First-principles data

- PbBiO2Cl (P21/m), substitutional As impurity at the Bi site, substituted fraction x = 1/8: PBEsol (remark: doubtful: it relaxed to a cell whose proportions differ from the given one's by over 8%) ΔE_sub 0.55 eV
- Au5Ag4 (I4/mmm), neutral Ag interstitial, 27-atom cell: LDA density of states within about 0.4 eV of the Fermi energy 0.294 states/eV per atom
- Co9AgCu2 (C2/m), substitutional Pt impurity at the Cu site, substituted fraction x = 1/8: r2SCAN+rVV10 (remark: doubtful: it includes the strain energy of another functional's geometry) ΔE_sub -0.66 eV
- Fe3PtNi3 (I4mm): r2SCAN+rVV10 density of states within about 0.2 eV of the Fermi energy 0.852 states/eV per atom, near-E_F spin polarization -65.02 %, highest spin magnetic moment among all atomic sites 3.176 μB
- (10-11) Sn3As2S6 surface (P-3), 8.8 Å thick: HISS calculated E_g^dir 2.150 eV
- (100) CuIn2AsTe2 surface (I-4m2), 8.7 Å thick: PBEsol+D3(BJ) (remark: doubtful: the gap is so narrow that the bands may be crossed or inverted) calculated E_g^dir 0.136 eV
- Ti4W4Co4Ni3Pt (Immm): optPBE-vdW volume 13.5 Å³ per atom
- L12 TaRh3 (Pm-3m), substitutional Bi impurity at the Ta site, substituted fraction x = 1/8: LDA density of states within about 0.4 eV of the Fermi energy 0.660 states/eV per atom